First-principles data

* Y0.5La0.5ScO3/Pb0.5Sr0.5HfO3 (substrate: Pb0.5Sr0.5HfO3(001)): a dielectric-dependent hybrid + SOC (remark: this method failed a lab check: barrier for electrons) electron barrier from Y0.5La0.5ScO3 into Pb0.5Sr0.5HfO3 -1.16 eV
* Ga0.3125Al0.6875N/GaN (substrate: GaN(10−10)): HSE06 + SOC electron barrier from Ga0.3125Al0.6875N into GaN -0.695 eV, calculated E_g(Ga0.3125Al0.6875N) 4.28 eV, calculated E_g(GaN) 3.22 eV
* GaSb0.625As0.375/In0.1875Al0.8125As0.8125Sb0.1875 (substrate: InP(001)): HSE06 + SOC electron barrier from GaSb0.625As0.375 into In0.1875Al0.8125As0.8125Sb0.1875 0.300 eV, hole barrier from GaSb0.625As0.375 into In0.1875Al0.8125As0.8125Sb0.1875 0.742 eV, calculated E_g(GaSb0.625As0.375) 0.648 eV, calculated E_g(In0.1875Al0.8125As0.8125Sb0.1875) 1.69 eV
* Ga0.875In0.125N/Ga0.3125Al0.6875N (substrate: GaN(0001)): HSE06 + SOC electron barrier from Ga0.875In0.125N into Ga0.3125Al0.6875N 1.17 eV, calculated E_g(Ga0.875In0.125N) 2.75 eV, calculated E_g(Ga0.3125Al0.6875N) 4.45 eV
* Si/Ge (substrate: Si0.78125Ge0.21875(001)): HSE06 + SOC electron barrier from Si into Ge 0.531 eV, hole barrier from Si into Ge -0.941 eV, calculated E_g(Si) 0.979 eV, calculated E_g(Ge) 0.570 eV [experiment: the interface of Ge with Si: conduction band offset = 0.16 eV (Si's edge is the higher, average over several interfaces, amorphous or crystalline overlayers, photoemission); the interface of Si with Ge: valence band offset = 0.4 eV (Ge's edge is the higher, inferred from common Al2O3 conduction band reference, not a direct heterojunction, internal photoemission)]
* Cd0.5625Zn0.4375Se/Mg0.8125Zn0.1875Se (substrate: InP(001)): HSE06 + SOC electron barrier from Cd0.5625Zn0.4375Se into Mg0.8125Zn0.1875Se 0.861 eV, hole barrier from Cd0.5625Zn0.4375Se into Mg0.8125Zn0.1875Se 0.674 eV, calculated E_g(Cd0.5625Zn0.4375Se) 1.68 eV, calculated E_g(Mg0.8125Zn0.1875Se) 3.22 eV
* Ga0.3125In0.6875As/In0.3125Al0.6875As0.625Sb0.375 (substrate: In0.75Al0.25As(001)): HSE06 + SOC electron barrier from Ga0.3125In0.6875As into In0.3125Al0.6875As0.625Sb0.375 0.995 eV, hole barrier from Ga0.3125In0.6875As into In0.3125Al0.6875As0.625Sb0.375 -0.0103 eV, calculated E_g(Ga0.3125In0.6875As) 0.405 eV, calculated E_g(In0.3125Al0.6875As0.625Sb0.375) 1.39 eV
* Ga0.8125In0.1875As/AlP0.9375As0.0625 (substrate: GaAs(001)): HSE06 + SOC electron barrier from Ga0.8125In0.1875As into AlP0.9375As0.0625 -0.120 eV, hole barrier from Ga0.8125In0.1875As into AlP0.9375As0.0625 0.956 eV, calculated E_g(Ga0.8125In0.1875As) 1.03 eV, calculated E_g(AlP0.9375As0.0625) 1.87 eV
* Ge0.5625Si0.4375/Ge0.125Si0.875 (substrate: Ge0.125Si0.875(001)): HSE06 + SOC electron barrier from Ge0.5625Si0.4375 into Ge0.125Si0.875 -0.174 eV, hole barrier from Ge0.5625Si0.4375 into Ge0.125Si0.875 0.451 eV, calculated E_g(Ge0.5625Si0.4375) 0.794 eV, calculated E_g(Ge0.125Si0.875) 1.07 eV
* InP0.6875As0.3125/Al0.75In0.25As (substrate: InP(001)): HSE06 + SOC electron barrier from InP0.6875As0.3125 into Al0.75In0.25As 0.651 eV, hole barrier from InP0.6875As0.3125 into Al0.75In0.25As 0.0818 eV, calculated E_g(InP0.6875As0.3125) 1.02 eV, calculated E_g(Al0.75In0.25As) 1.75 eV
* InAs/In0.375Al0.625P0.375Sb0.625 (substrate: InP(001)): HSE06 + SOC electron barrier from InAs into In0.375Al0.625P0.375Sb0.625 1.10 eV, hole barrier from InAs into In0.375Al0.625P0.375Sb0.625 -0.161 eV, calculated E_g(InAs) 0.319 eV, calculated E_g(In0.375Al0.625P0.375Sb0.625) 1.26 eV